Calculated properties

| compound | system | method | remark | electron capture barrier E$_b$ (classical, CCD, initial charge state q = +1) [eV] | Marcus barrier height for electron trapping at the defect with charge +1 [eV] |
|---|---|---|---|---|---|
| monoclinic hafnium oxide | N at an interstitial site paired with Ti on the Hf site, spin magnetic moments of 0 and 1 μB in charge states +1 and 0, respectively, metastable in charge state +1 | DFT-r2SCAN | one charge is never the lowest (negative U); such barriers missed their lab check, and real ones can be far lower | 1.25 | 1.32 |